Nb2W2Mo (space group Fmm2), (010) surface, 6.8 Å film / LDA / average DOS within approximately ±0.2 eV of the Fermi level: 1.033 states/eV per atom